{"compound": "LuNbO6Ra2", "space_group": "Fm-3m, No. 225", "method": "DD-r2SCANH with spin-orbit coupling", "bandgap difference (lowest direct − fundamental, DD-r2SCANH) [eV]": 0.06}